DD-PBE0 on HSE06 geometries run on alpha-quartz SiO2 in P3221, Ge on Si's site next to Zr on Si's site, charge -1, spin 1/2, about C1 symmetry, nucleus: Si with 4 O at 1.59 to 1.64 Å, 3.08 Å from the atom with the most spin (remark: a lower, rearranged state exists; the isotropic part lacks core polarization) finished: A_iso(²⁹Si) = -16.1 MHz, ²⁹Si anisotropic hyperfine parameter b (with A∥ = a + 2b) = -2.17 MHz
hybrid DFT (HSE06) run on 4H-SiC in P63mc, Ga on Si's site next to S on C's site, 4H polytype, charge 0, spin 1/2, on the hexagonal site of C and the hexagonal site of Si, about C1 symmetry, nucleus: Si with 3 C at 1.84 Å and 1 S at 2.17 Å, 3.62 Å from the atom with the most spin (remark: may not be the lowest state of this charge; the cell is far too small for this state; sensitive to the k-mesh; the isotropic part lacks core polarization) finished: A_iso(²⁹Si) = -11.0 MHz, ²⁹Si anisotropic hyperfine parameter b (with A∥ = a + 2b) = -7.91 MHz
r²SCAN on HSE06 geometries run on diamond cubic Si in Fd-3m, Au on Si's site next to interstitial Fe, charge -1, spin 2, about Cs symmetry, nucleus: Si with 4 Si at 2.33 to 2.43 Å and 1 Fe at 2.41 Å, 2.41 Å from the atom with the most spin, mean of 2 alike (remark: the ground state is unsure; the isotropic part lacks core polarization) finished: A_iso(²⁹Si) = 0.64 MHz, ²⁹Si anisotropic hyperfine parameter b (with A∥ = a + 2b) = 1.57 MHz